DFT results

compound, space group, method, result
Au₂HgSiS₄, I-42m, PET-OMat-S (machine-learned potential), average volume per atom 22.6 Å³ per atom
cadmium metavanadate (CdV₂O₆), Amm2, DFT-r2SCAN, CBM effective mass 1.63 m0